DFT results

PBEsol run on YSc2Al (P4mm) finished: D(E) averaged from about 0.4 eV below to about 0.4 eV above E_F = 1.181 states/eV per atom
HISS run on AlCu₃(112̄0) surface (P3m1, trigonal), 6.6 Å thick film (remark: doubtful: it includes the strain energy of another functional's geometry) finished: E_surf = 1.32 J/m²
r2SCAN run on InRhSrZn (R3m, rhombohedral), neutral Rh-on-In antisite defect (Rh(In)), periodic cell with 32 atoms finished: average outward relaxation of the first-neighbor shell around the defect = -0.072 angstrom, largest displacement of a host atom = 0.208 angstrom
r2SCAN run on CoFe₂Ni₂Pt₃ (Pmmm, orthorhombic), neutral Ni-site vacancy (V(Ni)) (next to 4 Co, 4 Fe and 4 Pt), periodic cell with 32 atoms finished: D(E) averaged from about 0.4 eV below to about 0.4 eV above E_F = 0.487 states/eV per atom, DOS spin polarization near E_F = -45.21 %, total spin magnetic moment of the cell = 44.4 Bohr magnetons, max. atomic spin moment m_s = 3.385 Bohr magnetons
HSE06 run on AlAu₂Fe₇Zr₂ (Pm, monoclinic), far configuration finished: D(E) averaged from about 0.4 eV below to about 0.4 eV above E_F = 0.401 states/eV per atom, DOS spin polarization near E_F = -22.48 %, total spin magnetic moment of the cell = 35.98 Bohr magnetons, max. atomic spin moment m_s = 3.054 Bohr magnetons
r2SCAN run on Ti2B3 (Cmcm), neutral B vacancy (site 1 of 3), 50-atom cell, B-rich finished: E_form = 3.66 eV
HSE03 run on WCoNi2 (I4/mmm), (100) surface, 5.2 Å film finished: calculated E_gap = 0.00 eV
PBEsol+SOC run on SSbU (P4/nmm, tetragonal) finished: D(E) averaged from about 0.4 eV below to about 0.4 eV above E_F = 1.679 states/eV per atom, max. atomic spin moment m_s = 1.754 Bohr magnetons, largest orbital moment magnitude on any atom = 1.832 Bohr magnetons
HSE06 run on H₄LuO₄Sc₃Se₄ (Cm, monoclinic) finished: cell volume per atom = 14.8 Å^3/atom
r2SCAN run on SrRh2 (P63/mmc), (10-10) surface, 14.0 Å film finished: electron work function = 2.53 eV
PBEsol run on Sr3RhIn3Sn2 (P31m), neutral Sn vacancy, 27-atom cell (remark: doubtful: the average over energy may be far from the value at the Fermi level itself, and can even change the other way) finished: D(E) averaged from about 0.4 eV below to about 0.4 eV above E_F = 0.553 states/eV per atom
PBEsol run on famatinite-type AsCu₃Se₄, W-for-Cu substitution (W(Cu)) (site 2 of 2), 1 of 12 replaced finished: D(E) averaged from about 0.4 eV below to about 0.4 eV above E_F = 0.389 states/eV per atom
HSE06 run on C₃HfN₃Nb₅ (P3m1, trigonal), Pb-for-Hf substitution (Pb(Hf)), 1 of 4 replaced finished: D(E) averaged from about 0.4 eV below to about 0.4 eV above E_F = 0.237 states/eV per atom
WC run on AgAu₂CuSn₂(1 0 0) surface (Immm, orthorhombic), 4.0 Å thick film (remark: doubtful) finished: D(E) averaged from about 0.2 eV below to about 0.2 eV above E_F = 0.345 states/eV per atom
r2SCAN+rVV10 run on NiPd2Sn4 (P1) finished: calculated E_gap = 0.00 eV
HSEsol run on Ag₉SrZn₃ (P1̄, triclinic), neutral Sr interstitial (Srᵢ), periodic cell with 26 atoms finished: D(E) averaged from about 0.4 eV below to about 0.4 eV above E_F = 0.282 states/eV per atom
LDA run on Ir₃Mo (P6₃/mmc, hexagonal), Mn-for-Mo substitution (Mn(Mo)), 1 of 6 replaced finished: D(E) averaged from about 0.4 eV below to about 0.4 eV above E_F = 0.642 states/eV per atom, DOS spin polarization near E_F = 15.76 %, total spin magnetic moment of the cell = 3.252 Bohr magnetons, max. atomic spin moment m_s = 2.796 Bohr magnetons
SG4 run on Ga₈PtY₂ (P4/mmm, tetragonal) finished: D(E) averaged from about 0.4 eV below to about 0.4 eV above E_F = 0.359 states/eV per atom
HSE06 run on Fe₄MnNi₅(1 0 1) surface (P4/m, tetragonal), 8.9 Å thick film finished: magnetization M = 2.04 Bohr magnetons per atom
PBEsol run on Ca2AgAl7 (P4mm) finished: D(E) averaged from about 0.4 eV below to about 0.4 eV above E_F = 0.263 states/eV per atom
HSE06 run on Ge₂NY₄ (I4/mmm, tetragonal), As-for-Ge substitution (As(Ge)), 1 of 10 replaced (remark: doubtful: it includes the strain energy of another functional's geometry) finished: substitution energy E_sub = -0.68 eV
HSE06 run on ordered GeS₀.₂Se₀.₆Te₀.₂ (R3m, rhombohedral) finished: calculated E_g (direct) = 0.857 eV
r2SCAN run on MgSnZr₆ (P6̄m2, hexagonal) finished: D(E) averaged from about 0.4 eV below to about 0.4 eV above E_F = 0.851 states/eV per atom
r2SCAN run on Ir₂NbRu (P4/mmm, tetragonal), Ni-for-Ir substitution (Ni(Ir)), 1 of 16 replaced finished: D(E) averaged from about 0.4 eV below to about 0.4 eV above E_F = 0.657 states/eV per atom
B3LYP run on ordered In₇.₅Ga₄.₅Te₆Se₅As (Cm, monoclinic), far configuration (remark: doubtful: the moment doesn't fit the electron count, so bands are partly filled on this k-mesh) finished: calculated energy gap between occupied and unoccupied states = 0.000 eV, total spin magnetic moment of the cell = 1.5 Bohr magnetons, max. atomic spin moment m_s = 0.186 Bohr magnetons
r2SCAN+SOC run on Ag₃Au₂La₄(112̄0) surface (P3̄m1, trigonal), 10.2 Å thick film finished: D(E) averaged from about 0.2 eV below to about 0.2 eV above E_F = 0.924 states/eV per atom
HSE06 run on CdZn3S3Te (Cm), (010) surface, 7.9 Å film finished: calculated E_g (direct) = 2.914 eV
HSE06 run on BiO₂Pr₂ (I4/mmm, tetragonal) finished: D(E) averaged from about 0.2 eV below to about 0.2 eV above E_F = 0.130 states/eV per atom, DOS spin polarization near E_F = 4.64 %, max. atomic spin moment m_s = 1.879 Bohr magnetons
LDA run on YSc2In3N6 (P4/mmm), neutral Y vacancy, 48-atom cell (remark: doubtful) finished: total spin magnetic moment of the cell = 0.000 Bohr magnetons, max. atomic spin moment m_s = 0.000 Bohr magnetons
PET-OMat-S (machine-learned potential) run on ordered Mg₀.₅Hg₀.₅Se₀.₁₂₅S₀.₁₂₅Te₀.₇₅ (Cm, monoclinic) finished: formation energy = -0.53 eV per atom
MS-B86bl run on Mo4N3 (Imm2), O substituting for N (site 2 of 2), 11.1% O finished: D(E) averaged from about 0.4 eV below to about 0.4 eV above E_F = 0.416 states/eV per atom
r2SCAN run on G-phase Al₁₂Mn, Cr-for-Mn substitution (Cr(Mn)), 1 of 4 replaced finished: a-axis lattice constant = 7.425 angstrom, ⟨d⟩ from the doped site to its 12 NNs = 2.648 angstrom, change in average atomic volume = 0.423 %